Computed values

| Formula | Case | Functional | Remark | Result |
|---|---|---|---|---|
| clean silicon (001) surface with a 2×1 reconstruction | reaction PH3(g) → PH2* + H* (dissociative adsorption; PH2 goes to the Si atom and H to the Ge atom) at the two atoms of one dimer (bare Si and bare Ge), 2.36 nm² surface cell | r2SCAN+rVV10 | - | P-Si bond length of the newly formed bond in the product 2.27 Å; H-Ge bond length of the newly formed bond in the product 1.53 Å |
| bare Si0.25Ge0.75(001)-2×1 surface, epitaxially strained to silicon (−3.0%) | reaction PH3(g) → PH2* + H* (dissociative adsorption) at the two atoms of one dimer (bare Si and bare Si), 2.36 nm² surface cell | r2SCAN+rVV10 | one random arrangement of the alloy | P-Si bond length of the newly formed bond in the product 2.27 Å; H-Si bond length of the newly formed bond in the product 1.49 Å |
| Cl-passivated Si(100)-2×1 with each dimer atom bonded to one Cl | reaction Cl* + PH2(tBu) → PH(tBu)* + HCl (PH2(tBu) = (tert-butyl)phosphine), 1.18 nm² supercell | r2SCAN+rVV10 | - | length of the new P-Si bond in the product 2.28 Å |
| clean silicon (001) surface with a 2×1 reconstruction | reaction PH3(g) → PH2* + H* (dissociative adsorption; PH2 goes to the Si atom and H to the C atom) at the two atoms of one dimer (bare Si and bare C), 2.36 nm² surface cell | r2SCAN+rVV10 | - | P-Si bond length of the newly formed bond in the product 2.27 Å; H-C bond length of the newly formed bond in the product 1.10 Å |